RbMoTeO6 (space group P-31c); r²SCAN-L (remark: doubtful: it includes the strain energy of another functional's geometry); E − E(P312 ordering): -0.019 meV/atom
CuBaO<sub>6</sub>I (space group P-31c); DFT (r2SCAN); E − E(P312 ordering): -0.209 meV/atom
FeMnCsCl<sub>6</sub> (space group P-31c); WC (remark: not the ground state; doubtful: it includes the strain energy of another functional's geometry); E − E(P312 ordering): -0.041 meV/atom
RbLiPtF6 (space group P-31m); SCAN+rVV10 (remark: doubtful: it includes the strain energy of another functional's geometry); E − E(P312 ordering): 594.5 meV/atom
BiSnCsBr<sub>6</sub> (space group P-31m); DFT (LDA) (remark: doubtful: it includes the strain energy of another functional's geometry); E − E(P312 ordering): 53.53 meV/atom
SrRuTeO6 (space group P-31m); hybrid DFT (HSE06) (remark: doubtful: it includes the strain energy of another functional's geometry); E − E(P312 ordering): 300.4 meV/atom
PbCoIrO<sub>6</sub> (space group P-31c); mBEEF (remark: doubtful: it includes the strain energy of another functional's geometry); E − E(P312 ordering): 1.488 meV/atom
BaIrAlO6 (space group P-31m); LAK (remark: doubtful: it includes the strain energy of another functional's geometry); E − E(P312 ordering): 200.8 meV/atom
CsLiHgF6 (space group P-31m); DFT (PBEsol) (remark: doubtful: two programs disagree under PBEsol); E − E(P312 ordering): 116.2 meV/atom
CsGeSbI6 (space group P-31c); hybrid DFT (HSE06); E − E(P312 ordering): -0.020 meV/atom
NaLiCuF6 (space group P-31c); N12 (remark: doubtful: it includes the strain energy of another functional's geometry); E − E(P312 ordering): -1.004 meV/atom
TiCaSeO<sub>6</sub> (space group P-31m); vdW-DF (remark: doubtful: it includes the strain energy of another functional's geometry); E − E(P312 ordering): 132.1 meV/atom
PbCoRuO<sub>6</sub> (space group P-31c); r²SCAN-L (remark: doubtful: it includes the strain energy of another functional's geometry); E − E(P312 ordering): -0.513 meV/atom
MnYCsCl<sub>6</sub> (space group P-31c); BEEF-vdW (remark: doubtful: it includes the strain energy of another functional's geometry); E − E(P312 ordering): -0.045 meV/atom
AcRuCoO6 (space group P-31m); optPBE-vdW (remark: doubtful: it includes the strain energy of another functional's geometry); E − E(P312 ordering): 45.28 meV/atom
PtTiSnSe<sub>6</sub> (space group P-31m); vdW-DF (remark: doubtful: it includes the strain energy of another functional's geometry); E − E(P312 ordering): -30.26 meV/atom
PtBaTeS<sub>6</sub> (space group P-31c); MS0; E − E(P312 ordering): 0.051 meV/atom
CsGeBiI<sub>6</sub> (space group P-31c); hybrid DFT (HSE06); E − E(P312 ordering): -0.009 meV/atom